* monoclinic ordered Cd2MnSe1.5Te1.5 (Pm), -3.6% isotropic strain within the (001) plane: PBE longest center-to-vertex distance in the Te coordination polyhedron 2.827 Å, perpendicular strain ε_⊥ along the (001) normal 3.185 %